Calculated properties

Al1 Bi2 Cs2 K1 in Ibam
functional: r²SCAN+rVV10
hole mass parallel to the c-axis: 0.66 m0
effective hole mass parallel to a: 1.2 m0
effective mass of holes in the b direction: 4.5 m0